With ωB97X-D3(BJ), we obtain for the gas-phase silylation SiH2Cl2 + SiH2Cl2 → SiH2ClSiHCl2 + HCl an activation entropy at 298 K and 1 bar (from separated reactants, singlet path) of -154.9 J/(mol K) and a zero-point contribution to the activation enthalpy (from separated reactants, singlet path) of -4.5 kJ/mol. With ωB97X-D3(BJ), we obtain for the gas-phase abstraction Ru(EtCp)(dmpd) + H → Ru(CH3C(CH2)CHC(CH2)CH2)(EtCp) + H2 (dmpd: 2,4-dimethylpentadienyl) an activation entropy at 298 K and 1 bar (from separated reactants, doublet path) of -93.5 J/(mol K) and a zero-point contribution to the activation enthalpy (from separated reactants, doublet path) of -6.5 kJ/mol. Calculations on the gas-phase protolysis Zn(C2H5)2 + CH3OH → Zn(C2H5)(CH3O) + C2H6 with ωB97X-D3(BJ) yield an activation entropy at 298 K and 1 bar (from separated reactants, singlet path) of -152.5 J/(mol K) and a zero-point contribution to the activation enthalpy (from separated reactants, singlet path) of -8.2 kJ/mol. Calculations on the gas-phase reaction MoOF4 + cyclo[NHSiH2NHSiH2] → Mo(cyclo[NSiH2NHSiH2])(OH)F4 (second reactant: a molecular model of a silazane ring of two Si; surface modeled: silicon nitride) with ωB97X-D3(BJ) (remark: a structure keeps a stray imaginary mode) yield an activation entropy at 298 K and 1 bar (from separated reactants, singlet path) of -169.3 J/(mol K) and a zero-point contribution to the activation enthalpy (from separated reactants, singlet path) of -5.2 kJ/mol. With ωB97X-D3(BJ), we obtain for the gas-phase protolysis TiCl4 + HI → TiCl3I + HCl an activation entropy at 298 K and 1 bar (from separated reactants, singlet path) of -124.8 J/(mol K) and a zero-point contribution to the activation enthalpy (from separated reactants, singlet path) of -3.1 kJ/mol. With ωB97X-D3(BJ), we obtain for the protonolysis reaction Al(CH3)2Cl(g) + CH3OH(g) → Al(CH3O)(CH3)Cl(g) + CH4(g) an activation entropy at 298 K and 1 bar (from separated reactants, singlet path) of -166.6 J/(mol K) and a zero-point contribution to the activation enthalpy (from separated reactants, singlet path) of -2.9 kJ/mol. With ωB97X-D3(BJ), we obtain for the gas-phase silylation reaction NbBr5 + SiH4 → Nb(SiH3)Br4 + HBr an activation entropy at 298 K and 1 bar (from separated reactants, singlet path) of -142.3 J/(mol K) and a zero-point contribution to the activation enthalpy (from separated reactants, singlet path) of 0.1 kJ/mol. With ωB97X-D3(BJ), we obtain for the gas-phase oxidative addition WCp2 + CH3OH → WH(CH3O)Cp2 an activation entropy at 298 K and 1 bar (from separated reactants, triplet path) of -161.2 J/(mol K) and a zero-point contribution to the activation enthalpy (from separated reactants, triplet path) of -6.7 kJ/mol. With ωB97X-D3(BJ), we obtain for the protonolysis reaction AlF3(g) + HCl(g) → AlClF2(g) + HF(g) an activation entropy at 298 K and 1 bar (from separated reactants, singlet path) of -134.1 J/(mol K) and a zero-point contribution to the activation enthalpy (from separated reactants, singlet path) of 1.3 kJ/mol. Calculations on the gas-phase silylation Si(CH3)3(N(CH3)2) + SiH4 → CH3N(CH3)Si(CH3)2SiH3 + CH4 with ωB97X-D3(BJ) yield an activation entropy at 298 K and 1 bar (from separated reactants, singlet path) of -156.4 J/(mol K) and a zero-point contribution to the activation enthalpy (from separated reactants, singlet path) of 1.9 kJ/mol. Calculations on the gas-phase insertion SiH(N(CH3)2)3 + SiH2 → CH3N(CH3)Si(N(CH3)2)(SiH3)N(CH3)CH3 with ωB97X-D3(BJ) yield an activation entropy at 298 K and 1 bar (from separated reactants, singlet path) of -161.1 J/(mol K) and a zero-point contribution to the activation enthalpy (from separated reactants, singlet path) of 11.1 kJ/mol. Calculations on the gas-phase silylation reaction SiCl(CH3)3 + Si2H6 → CH3SiCl(CH3)SiH3 + SiH3CH3 with ωB97X-D3(BJ) yield an activation entropy at 298 K and 1 bar (from separated reactants, singlet path) of -187.7 J/(mol K) and a zero-point contribution to the activation enthalpy (from separated reactants, singlet path) of 14.2 kJ/mol.